Calculated properties

GAM run on Hf2Zr2CN in Cmmm, (100) surface, 15.1 Å film (remark: doubtful: it includes the strain energy of another functional's geometry) finished: γ_surf = 2.28 J/m²
PET-MAD-S 1.6 (machine-learned potential) run on cubic CaZnSn (110) surface in F-43m, No. 216, 4.7 Å thin film finished: γ_surf = 0.84 J/m²